DFT-HSE06 gives a barium dopant on a hafnium site adjacent to a tungsten dopant on a hafnium site (Ba_Hf–W_Hf) in monoclinic HfO₂ (P2₁/c) (charge -1, spin 1/2, about C1 symmetry, nucleus: O with 1 W at 2.11 Å and 3 Hf at 2.20 to 2.30 Å, 2.11 Å from the atom with the most spin) (remark: the sign means little, as η is near 1) a nuclear quadrupole coupling constant of ¹⁷O of -1.56 MHz and a η_Q of 0.90.